r2SCAN meta-GGA run on TiV2W (space group Immm), -3% (100) biaxial strain, out-of-plane dimension fixed finished: average distance from each atom to its closest neighbor = 2.565 Å, smallest first-neighbour distance of titanium = 2.647 Å, maximum first-shell bond length around titanium = 3.098 Å
rVV10 run on C12H20CoN2O12 (space group C2/m), under an applied pressure of 1 GPa finished: maximum first-shell bond length around carbon = 1.504 Å, ΔV/V0 = -4.475 %